{"formula": "AgIn7", "sg": "P-6m2", "xc": "DFT (LDA)", "average volume per atom [A^3/atom]": 23}
{"formula": "Cu3Ca3P2Sb", "sg": "P-62m", "xc": "DFT-PBEsol", "average volume per atom [A^3/atom]": 18}